| compound | space group | method | phonon free energy Fph(50 K) [meV atom⁻¹] | phonon free energy Fph(100 K) [meV atom⁻¹] | phonon free energy Fph(200 K) [meV atom⁻¹] | phonon free energy Fph(298 K) [meV atom⁻¹] | phonon free energy Fph(600 K) [meV atom⁻¹] | phonon free energy Fph(1000 K) [meV atom⁻¹] |
|---|---|---|---|---|---|---|---|---|
| KPtIO6 | P312 | DFT-r2SCAN | 70 | 68 | 59 | 42 | -44 | -212 |
| Sr4IrO6 | R-3c | DFT-r2SCAN | 50 | 48 | 35 | 14 | -90 | -286 |
| NbAs | P-6m2 | DFT-r2SCAN | 38 | 36 | 22 | -1 | -116 | -327 |
| CuIn5Se8 | F-43m | r2SCAN+rVV10 | 23 | 17 | -7 | -44 | -198 | -463 |
| TiTaAl | P6_3/mmc | DFT-r2SCAN | 42 | 39 | 26 | 2 | -110 | -318 |
| Ca2BiCrO6 | P2_1/m | r2SCAN+U | 60 | 59 | 49 | 32 | -57 | -233 |
| ZrTeO5 | C2/c | DFT-r2SCAN | 74 | 73 | 65 | 51 | -29 | -188 |
| Y3AuS6 | P-1 | DFT-r2SCAN | 36 | 33 | 16 | -11 | -137 | -362 |
| CsYbS2 | P63/mmc | r2SCAN+rVV10 | 27 | 21 | -2 | -36 | -184 | -439 |
| TmCuB5O10 | Ibam | DFT-r2SCAN | 113 | 112 | 106 | 95 | 33 | -97 |
| cubic Rb2MnF6 | - | r2SCAN+U | 48 | 43 | 26 | -1 | -122 | -340 |
| Ru3Al2B2 | Cmmm | DFT-r2SCAN | 58 | 57 | 47 | 29 | -63 | -242 |
| SrWF5 | C2/c | r2SCAN+U | 43 | 39 | 22 | -5 | -128 | -348 |
| Ba4Fe2WMoO12 | C2 | r2SCAN+U | 56 | 53 | 41 | 21 | -80 | -270 |
| La4MnSi3O13 | P63 | r2SCAN+U | 73 | 71 | 62 | 45 | -42 | -212 |
| Sr5SeS4 | C2/m | r2SCAN+rVV10 | 28 | 24 | 4 | -26 | -165 | -408 |
| IrSbSe4 | C2/m | r2SCAN+rVV10 | 29 | 25 | 6 | -24 | -161 | -401 |
| Mg6SnO8 | Fm-3m | DFT-r2SCAN | 71 | 70 | 65 | 53 | -20 | -173 |
| Rb2NaGaF6 | Fm-3m | DFT-r2SCAN | 42 | 39 | 24 | -1 | -119 | -333 |
| Zn2MnSe3 | Cc | DFT-r2SCAN | 27 | 23 | 1 | -32 | -176 | -426 |
| rhombohedral BiI3 | - | r2SCAN+rVV10 | 10 | -1 | -41 | -92 | -294 | -623 |
| CrV3Se6 | P-1 | DFT-r2SCAN | 30 | 26 | 7 | -23 | -159 | -398 |
| AgCu(SeO4)2 | P-1 | DFT-r2SCAN | 69 | 66 | 55 | 36 | -58 | -236 |
| SrV2O5 | Pmmn | r2SCAN+U | 71 | 70 | 61 | 45 | -38 | -204 |
| BaTb2O4 | Pnma | DFT-r2SCAN | 48 | 46 | 33 | 10 | -97 | -298 |
| Rb2Se3 | Cmc2_1 | r2SCAN+rVV10 | 17 | 8 | -24 | -67 | -246 | -542 |
| Ba2NBr | R-3m | r2SCAN+rVV10 | 22 | 15 | -12 | -51 | -213 | -489 |
| Hf2Mn | Fd-3m | DFT-r2SCAN | 24 | 19 | -4 | -39 | -188 | -447 |
| Cu2SiS3 | Fdd2 | DFT-r2SCAN | 45 | 41 | 26 | 2 | -113 | -324 |
| RbIO3 | R3m | DFT-r2SCAN | 50 | 45 | 25 | -5 | -132 | -358 |
| MnPdAsO6 | C2/c | r2SCAN+U | 78 | 77 | 71 | 59 | -12 | -160 |
| Ca2Ti3O8 | C2/m | DFT-r2SCAN | 69 | 68 | 60 | 46 | -35 | -197 |